Computed values

Sn3Ir3Ru3In2Mg (space group Imm2) by SevenNet-l3i5 (machine-learned potential) => bulk modulus 150 GPa
Zn3Cd2MgS6 (space group Pmm2) by PET-OMAD-S+D3(BJ) (machine-learned potential) => bulk modulus 72 GPa
InAlN2 (space group Pmn21) by r²SCAN => bulk modulus 169 GPa
Al2RuNb (space group P4/mmm) by PBEsol => bulk modulus 178 GPa
IrPbNaH6 (space group F-43m) by PBEsol => bulk modulus 44 GPa
K3Cs3TeS2Se3 (space group R3) by HISS => bulk modulus 15 GPa
CdAlBiSe (space group R3m) by PET-OMAD-S (machine-learned potential) => bulk modulus 44 GPa
SrSiAs2 (space group I-42d) by PET-OMat-S (machine-learned potential) => bulk modulus 43 GPa
ZrPdGe (space group P63mc) by PBEsol => bulk modulus 150 GPa
Zn2RuCa (space group P4/mmm) by PET-OMAD-S (machine-learned potential) => bulk modulus 90 GPa
Al2In5As5P2 (space group R3m) by PET-MAD-S 1.6 (machine-learned potential) => bulk modulus 62 GPa
AlOsMoLi (space group F-43m) by HSE06 => bulk modulus 211 GPa
Cu4NiZr (space group F-43m) by EAM (force field) => bulk modulus 137 GPa
TiRuAl2 (space group F-43m) by PET-OMAD-S (machine-learned potential) => bulk modulus 154 GPa
GaPtGe (space group F-43m) by PET-OMat-S (machine-learned potential) => bulk modulus 110 GPa
Al2AgMgSr (space group Imm2) by PBEsol => bulk modulus 54 GPa
Zn7MgS4Se4 (space group P3m1) by PBEsol => bulk modulus 68 GPa
HfNa2Cs2Se3S (space group P1) by PBEsol => bulk modulus 10 GPa
Pd4AgAu3 (space group R-3m) by EAM (force field) => bulk modulus 172 GPa
Ga6Zr2Sc (space group P6/mmm) by PET-OMat-S (machine-learned potential) (remark: doubtful: it relaxed to a cell whose proportions differ from the given one's by over 8%) => bulk modulus 91 GPa
Pd7Ni2 (space group Fmmm) by EAM (force field) => bulk modulus 183 GPa
ZrSn2O6 (space group P-31m) by PBEsol => bulk modulus 193 GPa
Sc4As3Se (space group Pm-3m) by PBEsol => bulk modulus 94 GPa
ZnCd3Ca2O6 (space group C2) by MACE-MPA-0 (machine-learned potential) => bulk modulus 73 GPa